At the PBEsol level, 8H-ZnS [P6$_{3}$mc] (biaxially strained by -0.8% in the (11$\bar{2}$0) plane) shows a static ε$_{r}$ of 8.9. Experimentally, unstrained ZnS (cubic, F-43m) has a static permittivity of 8.2 (single crystal, free (constant stress)).
At the PBEsol level, cubic Ca$_{3}$NF$_{3}$ [Pm$\bar{3}$m] shows an elastic modulus C$_{44}$ of 46.69 GPa, a polycrystalline Poisson's ratio ν (Hill average) of 0.220, a longitudinal sound speed in the polycrystalline material of 7.264 km s⁻¹, an aggregate shear-wave velocity V$_{S}$ of 4.354 km s⁻¹ and a Debye temperature from elastic wave velocities of 576.1 K.
At the TM level, orthorhombic Y$_{2}$ScInN$_{4}$ [Cmmm] (biaxially strained by -2.4% in the (001) plane) shows a calculated smallest valence-to-conduction band gap at the same k-point of 0.811 eV.
According to r²SCAN, orthorhombic Ba$_{6}$PtAg [Amm2] has an average volume per atom of 47.8 Å³ per atom.